DFT results

Ag₂GeSbS₄ [Pmn2₁], substitutional tellurium impurity at the antimony site (Te(Sb)), site fraction 1/4 by DFT (r2SCAN) => density of states within about 0.4 eV of the Fermi energy 0.121 states/eV per atom
Ba-Sr-Ca compound Ba₃Sr₂Ca [Pm] by hybrid DFT (HSE06) => longitudinal sound velocity v_l (polycrystalline) 2.438 km s⁻¹, speed of sound (shear waves, polycrystal) 1.390 km s⁻¹, Θ_D (elastic) 117.4 K